crystal; space group; system; method; remark; concentration of defects at which the phonon thermal conductivity at room temperature falls by 10% [cm^-3]; concentration of defects at which the phonon thermal conductivity at room temperature falls by 50% [cm^-3]
3C-SiC; F-43m; Co on C's site, charge +1, Co relaxed off the site, like an interstitial beside a vacancy, no free-carrier scattering; HSE06 (partly with r²SCAN force constants) + T-matrix and Boltzmann transport; "the same calculation in r2SCAN missed its lab check on dopants that give free carriers; the defect's scattering is probably a little low; may not be converged in the phonon mesh; from a small supercell, whose images affect the defect strongly; rough, as a distortion around the defect is nearly unstable"; 2.3e+18; 3.1e+19